First-principles data

## Ca3Nb3Ir6Al2Zn (space group F222)
MACE-MPA-0 (machine-learned potential) results
bulk elastic modulus: 105 GPa

## YSc$_2$Pt$_9$ (space group No. 123), neutral Pt vacancy (V$_\text{Pt}$) (site 3 of 4), 24-atom cell
r²SCAN+D3(BJ)+SOC results
N(E) within ~0.4 eV of E$_F$: 0.638 states/eV per atom

## MgIn2Se4 (space group Fd-3m)
HSEsol results
calculated width of the largest electronic gap close to E$_F$: 1.860 eV
calculated E$_{LUMO}$ − E$_{HOMO}$: 1.860 eV

## ordered ZnS$_{0.5}$Se$_{0.5}$ (space group No. 25), neutral Li in an interstitial position (Li$_\text{i}$), 24-atom cell, from the pure elements
DFT-PBEsol results
defect formation energy: 0.9 eV

## MnCr2GeS6 (space group R3), P substituting for S (site 2 of 2), 1 in 18
PBEsol+DMFT results
largest paramagnetic-state d-shell local moment at long times: 2.938 μ_B
maximum instantaneous local moment of a d shell: 3.208 μ_B

## rock-salt GaTe
r²SCAN+SOC results
N(E) within ~0.4 eV of E$_F$: 0.376 states/eV per atom

## scheelite-type SrMoO$_4$, K atom occupying a Sr lattice site (K$_\text{Sr}$), 1 in 8
DFT (LDA) results
remark: doubtful
total spin moment m$_s$ of the cell: 0.006 μ_B
largest single-site spin moment (m$_{max}$): 0.000 μ_B

## Zr$_3$TiCo$_4$Ni$_4$Zn$_4$ (space group No. 121)
DFT-r2SCAN results
N(E) within ~0.4 eV of E$_F$: 0.615 states/eV per atom

## Ba$_2$Rh (space group No. 164), neutral C in an interstitial position (C$_\text{i}$), 36-atom cell, Ba-rich
WC results
remark: doubtful: it includes the strain energy of another functional's geometry
defect formation energy: -0.1 eV

## CaSn$_2$Bi$_2$ (space group No. 166)
TM results
N(E) within ~0.2 eV of E$_F$: 0.105 states/eV per atom

## CaPt$_2$AuO$_6$ (space group No. 12), S atom occupying an O lattice site (S$_\text{O}$) (3-fold site), 1 in 18
DFT-HSE06 results
N(E) within ~0.4 eV of E$_F$: 0.173 states/eV per atom

## MAX-phase Nb$_2$GaC, Mo atom occupying a Nb lattice site (Mo$_\text{Nb}$), 1 in 16
HSEsol results
N(E) within ~0.4 eV of E$_F$: 0.304 states/eV per atom